Calculated properties

- two-atom system of uncharged Cl and Nb in free space, energies in the center-of-mass system, collision at zero impact parameter, lowest state found: scalar-relativistic ωB97M-V (remark: not checked against measurements) internuclear separation at closest approach for E = 1 eV 1.716 angstrom, internuclear separation at closest approach for E = 3 eV 1.653 angstrom, internuclear separation at closest approach for E = 10 eV 1.509 angstrom, internuclear separation at closest approach for E = 30 eV 1.307 angstrom, internuclear separation at closest approach for E = 100 eV 1.039 angstrom, internuclear separation at closest approach for E = 300 eV 0.795 angstrom
- two-atom system of uncharged Rb and Te in free space, most stable electronic state found, E = 0 for the dissociated atoms: scalar-relativistic LDA (remark: not checked against measurements) interatomic potential energy U(r) at r = 2.2 Å 1.147 eV, interatomic potential energy U(r) at r = 2.4 Å -0.797 eV, interatomic potential energy U(r) at r = 2.6 Å -1.771 eV
- Zn single atom + V_Se(top) in free-standing GaSe monolayer: HSE06+rVV10 on r2SCAN+rVV10 geometries (remark: not checked against measurements; a lower state that displaces an atom of the sheet isn't counted) out-of-plane migration barrier through the layer, starting at the deepest site 2.14 eV
- gaseous CoCp(CO), name: carbonyl(cyclopentadienyl)cobalt: B2GP-PLYP-D3(BJ)//ωB97X-D3(BJ) (remark: not checked against measurements; the double hybrid and the other functionals disagree; an electronic state is unsure) VEA -0.46 eV